Computed values

Task: estimate the PBE+D3(BJ) result for tetragonal Ca3AsTaO7 [I4mm].
Answer: volume 13.7 Å³ per atom